Calculated properties

formula & space group & method & remark & ΔE_mix vs. Cmc21 AlTaO4 and Cmc21 AlNbO4 [meV atom⁻¹] \\
\hline
ordered AlTa0.5Nb0.5O4 & Cm, No. 8 & SevenNet-l3i5 (machine-learned potential) & doubtful: the cell and its end members may not have kept one structure & 1.342 \\